Within HSE06, a neutral Ga vacancy in BaZnGa (space group P63/mmc) (24-atom cell, from the pure elements) (remark: doubtful: it includes the strain energy of another functional's geometry) is found to have a defect formation enthalpy ΔH_f of 1.00 eV.
Within r2SCAN, CdZn4S2Se3 (space group Imm2) is found to have an electron effective mass m* of 0.15 m_e.
Within PBEsol, a neutral B vacancy in Ti2Ir6B (space group P4/mmm) (36-atom cell, from the pure elements) is found to have a defect formation enthalpy ΔH_f of -1.19 eV.
Within r2SCAN, a neutral vacancy on the Pt sublattice (site 3 of 5) in intermetallic MnPt14Pd (space group P4/mmm, #123) (simulation box of 32 atoms) is found to have a density of electronic states g(E) within roughly 0.4 eV on either side of the Fermi level of 1.254 states/eV per atom, a spin polarization near the Fermi level of 3.44 %, a total spin magnetic moment of the cell of 11.04 Bohr magnetons and a maximum atom-resolved spin moment of 4.201 Bohr magnetons.
Within r²SCAN+SOC, a Ti atom occupying a Sc lattice site in Sc2Rh5B2Ge (space group P4/mbm, #127) (site fraction 1/8) (remark: doubtful: it includes the strain energy of another functional's geometry) is found to have a substitutional energy of 0.96 eV.
Within HSE12s, a neutral Pt-on-Bi antisite defect in Pt5SiBi (space group P4/mmm, #123) (simulation box of 28 atoms) (remark: doubtful: the average over energy may be far from the value at the Fermi level itself, and can even change the other way) is found to have a density of electronic states g(E) within roughly 0.4 eV on either side of the Fermi level of 0.345 states/eV per atom.
Within r2SCAN, Zr3Ni2PdAl3 (space group P-62m) is found to have a calculated VBM–CBM gap of 0.00 eV.
Within HSE06, ordered Cd0.5Zn0.5SnSb2 (space group Ama2, #40) (remark: doubtful: it includes the strain energy of another functional's geometry) is found to have an enthalpy of formation of -0.07 eV atom⁻¹.
intermetallic FeRh3Al2 (space group P4/mmm, #123) was studied in LDA, where its density of electronic states g(E) within roughly 0.4 eV on either side of the Fermi level equals 0.565 states/eV per atom, its spin polarization near the Fermi level equals -52.15 % and its maximum atom-resolved spin moment equals 3.030 Bohr magnetons.
Within r2SCAN, a neutral vacancy on the Si sublattice in a sheet of SiAsS (simulation box of 36 atoms) is found to have a calculated widest gap in the density of states around E_F of 1.307 eV and a calculated HOMO-LUMO gap of 0.390 eV.
The (100) surface plane of ordered HgSe0.5Te0.5 (space group P-4m2, #115) (11.2 Å thick) was studied in HISS+SOC, where its calculated VBM–CBM gap equals 1.01 eV.
Cs2RuF2Br4 (space group I4/mmm, #139) was studied in PBEsol, where its cell volume per atom equals 31.4 Å^3/atom.
The (110) surface of BaSiF6 (space group Fm-3m) (6.0 Å film) was studied in r²SCAN-L (remark: doubtful: it includes the strain energy of another functional's geometry), where its E_surf equals 0.47 J m-2.
Within r2SCAN, PtCu6 (space group P-1) is found to have a density of electronic states g(E) within roughly 0.4 eV on either side of the Fermi level of 0.324 states/eV per atom.
La2Pd3InSn4 (space group P-4m2) was studied in r²SCAN+SOC, where its density of electronic states g(E) within roughly 0.4 eV on either side of the Fermi level equals 0.375 states/eV per atom.
Cu substituting for Co in CoAlSi (space group F-43m) (1 in 8) was studied in r2SCAN, where its unit-cell edge length a equals 5.472 Å, its doped-site bond distance d_avg, averaged over the 8 nearest neighbours equals 2.439 Å and its relative change in volume per atom equals 1.000 %.